DFT results

Task: estimate the r2SCAN result for Ge at the (11-22)[1-100] symmetric tilt grain boundary in hcp Ru (one solute atom per 0.95 nm²) (remark: not checked against measurements; the host has moments that may be an artifact).
Answer: E(solute at its most stable site on either fracture surface) − E(solute on a substitutional site in bulk Ru) -2.23 eV